{"compound": "LaCu3Co4O12", "space_group": "Im-3", "method": "r²SCAN+U", "elastic constant C11 [GPa]": 453, "elastic constant C12 [GPa]": 133, "elastic constant C44 [GPa]": 117}
{"compound": "Y6RhIn2", "space_group": "P-62m", "method": "r²SCAN", "elastic constant C11 [GPa]": 87.8, "elastic constant C12 [GPa]": 41.5, "elastic constant C13 [GPa]": 44.6, "elastic constant C33 [GPa]": 84.7, "elastic constant C44 [GPa]": 31.4}
{"compound": "UNiGe", "space_group": "Pnma", "method": "r²SCAN", "elastic constant C44 [GPa]": 64.0, "elastic constant C55 [GPa]": 70.3, "elastic constant C66 [GPa]": 70.0}
{"compound": "Y2AlSn2", "space_group": "Immm", "method": "r²SCAN", "elastic constant C44 [GPa]": 25.7, "elastic constant C55 [GPa]": 52.2, "elastic constant C66 [GPa]": 40.5}
{"compound": "Y4Sb2PS", "space_group": "P2/m", "method": "r²SCAN+rVV10", "elastic constant C46 [GPa]": 18.9}
{"compound": "HgZnSe2", "space_group": "Pmn21", "method": "r²SCAN+rVV10", "elastic constant C11 [GPa]": 83.3, "elastic constant C12 [GPa]": 51.1, "elastic constant C13 [GPa]": 37.6, "elastic constant C22 [GPa]": 90.7, "elastic constant C23 [GPa]": 38.7, "elastic constant C33 [GPa]": 99.1}
{"compound": "Zr2O3", "space_group": "Pnma", "method": "r²SCAN", "elastic constant C11 [GPa]": 458, "elastic constant C12 [GPa]": 122, "elastic constant C13 [GPa]": 151, "elastic constant C22 [GPa]": 482, "elastic constant C23 [GPa]": 135, "elastic constant C33 [GPa]": 316}
{"compound": "ScGa7N8", "space_group": "Cm", "method": "r²SCAN", "elastic constant C11 [GPa]": 336, "elastic constant C12 [GPa]": 110, "elastic constant C13 [GPa]": 109, "elastic constant C22 [GPa]": 322, "elastic constant C23 [GPa]": 131, "elastic constant C33 [GPa]": 326}